## rhombohedral NiPtK4 (R-3m)
LDA (VWN) results
remark: doubtful
N(E) within ~0.2 eV of E_F: 0.655 states/eV per atom

## rhombohedral Cu3Pd3Ge2 (R-3m), P = 4 GPa
LDA results
N(E) within ~0.2 eV of E_F: 0.408 states/eV per atom